DFT results

rev-vdW-DF2 run on bilayer of BiTeBr (Te-Bi-Br from the bottom) on BiTeBr (Br-Bi-Te from the bottom) in AcB AcB stacking, site letters run upward through the stack, cations lowercase and anions uppercase (remark: not checked against measurements) finished: wavenumber of the rigid-layer shear mode = 16.0 cm^-1, out-of-plane rigid-layer mode frequency = 22.1 cm^-1